## TiV₃C (titanium vanadium carbide) [Pnma]
r²SCAN results
average QTAIM atomic volume of Ti: 11.6 Å3
average QTAIM atomic volume of V: 12.4 Å3
average QTAIM atomic volume of C: 11.3 Å3

## Ag3 Au1 S1 Se1 [I2₁3]
r²SCAN results
average QTAIM atomic volume of Ag: 18.3 Å3
average QTAIM atomic volume of Au: 21.4 Å3
average QTAIM atomic volume of Se: 24.2 Å3
average QTAIM atomic volume of S: 21.1 Å3

## Bi₂(CO₃)₃ (bismuth(III) carbonate) [I2₁3]
r²SCAN results
∂E_g/∂p: -24.0 meV/GPa
computed volume deformation potential of the band gap a_V: 1.35 eV
computed direct band gap deformation potential ∂E_g,dir/∂ln V: 0.99 eV
K: 56.4 GPa

## Mg₅Ag₆In intermetallic [Immm]
r²SCAN results
first-neighbor distance r(Mg–Ag): 2.83 Å
first-neighbor distance r(Ag–In): 2.92 Å

## C3 O2 Y8 [C2/m]
r²SCAN results
unscreened free-electron (Drude) plasma energy: 2.60 eV
minimum Drude plasma frequency over polarization directions: 2.07 eV
lowest plasmon frequency: 13.26 eV
solar energy absorption of an opaque layer: 62 %
fraction of daylight transmitted by a 10-nm-thick film: 45 %
width of the photon-energy range with hyperbolic dispersion: 0.00 eV

## Hf2AsN [P63/mmc]
r²SCAN results
DOS at the Fermi level (SOC included): 0.14 per eV per atom

## LaMg₂Au₂Zn₂ intermetallic [R-3m]
r²SCAN results
L* (CIELAB colour): 78
colour parameter a*: 2
CIELAB yellow-blue coordinate b*: 5
colour coordinate C* (CIELAB): 6

## MnRh2Ir [I4/mmm]
r²SCAN results
mean ε2 over 800–2500 nm (interband only, no Drude term): 72

## V10Fe [C2/m]
r²SCAN results
V 3d PDOS at E_F (states/eV/V atom): 1.01
Fe 3d PDOS at E_F (states/eV/Fe atom): 0.46

## Nb₅GaSb₂ (niobium gallium antimonide) [I4/mcm]
r²SCAN results
remark: metallic, and in good metals electrons carry most of the heat
B/G: 1.86
longitudinal sound velocity: 5.82 km s⁻¹
v_t: 3.26 km s⁻¹
average sound speed v_avg: 3.62 km s⁻¹
Debye temperature (Θ_D): 410 K
minimum lattice contribution to the thermal conductivity: 0.99 W/(m K)

## Nb₂MoFe intermetallic [P4/mmm]
r²SCAN results
bulk resistivity times mean free path along the axis where the product is largest: 8.46 ×10⁻¹⁶ Ω m²
transport spin polarisation: -25 %

## Ti₂MoAu₂ intermetallic [Cmmm]
r²SCAN results
average QTAIM atomic volume of Ti: 10.2 Å3
average QTAIM atomic volume of Mo: 20.1 Å3
average QTAIM atomic volume of Au: 22.8 Å3